First-principles data

We ran HSE06 on the (110) face of MgRh2Si (space group #225) (6.3 Å thick) and found that its E_vac − EF is 4.08 eV.

When Sb substituting for S in 1T-VS2 (space group P-3m1) (1 in 18) is calculated with PET-OMat-S (machine-learned potential) (remark: doubtful: it includes the strain energy of another functional's geometry), the substitution energy E_sub is 1.32 eV.

When the (100) face of BaCa3Pd (space group #107) (5.7 Å thick) is calculated with PET-OMat-S (machine-learned potential), the specific surface energy is 0.36 J/m2.

We ran PBEsol on Mn substituting for Ti in TiS2 (space group I41/amd) (1 in 8) and found that its a is 6.784 Å, its unit-cell parameter c is 9.527 Å, its mean dopant–neighbour distance over the 6 closest atoms is 2.325 Å and its relative change in mean atomic volume is -1.414 %.

When CaRuCuSi2 (space group #119) is calculated with LDA (remark: doubtful: it includes the strain energy of another functional's geometry), the heat of formation is -0.54 eV/atom.

When the (11-20) face of ordered YP0.8Sb0.2 (space group #166) (4.0 Å thick) is calculated with PBEsol, the specific surface energy is 1.26 J/m2.

We ran vdW-DF-C09 on a nanosheet of AgNCO (space group #11) (1-layer-thick film) and found that its me* is 6.75 m0.

When a neutral tantalum-site vacancy (4-fold site) in TaMoS3Te (space group #6) (supercell size: 24 atoms) is calculated with HISS, the electronic density of states near the Fermi level (within about 0.4 eV) is 0.160 states/eV per atom.